Computed values

1. wurtzite BeO doped with 16.7% Mg on the cation sites, relaxed lattice parameters and positions (zero stress), one Be40Mg8O48 SQS, no configurational averaging: r²SCAN+rVV10 (remark: not checked against measurements) static permittivity perpendicular to c (at fixed strain) 7.18, static permittivity along c (at fixed strain) 8.45, optical permittivity perpendicular to c 2.94, optical permittivity along c 2.99
2. Ca and Zr co-doped wurtzite AlN (12.5% and 12.5% of cation sites, respectively), relaxed lattice parameters and positions (zero stress), one Al36Ca6Zr6N48 SQS, no configurational averaging: r²SCAN+rVV10 static permittivity perpendicular to c (at fixed strain) 9.65, static permittivity along c (at fixed strain) 12.29
3. wurtzite Al0.67Sc0.33N with Ga on 16.7% of the cation sites, (0001) film at +3% biaxial strain, one quasi-random Al24Sc16Ga8N48 cell: r²SCAN (remark: not checked against measurements) static permittivity perpendicular to c (at fixed strain) 10.38, static permittivity along c (at fixed strain) 16.07
4. wurtzite AlN with Ca on 8.33% of the cation sites and Ti on 8.33% of the cation sites, (0001) film at +1% biaxial strain, one quasi-random Al40Ca4Ti4N48 cell: r²SCAN+rVV10 (remark: not checked against measurements) static permittivity perpendicular to c (at fixed strain) 9.18, static permittivity along c (at fixed strain) 11.58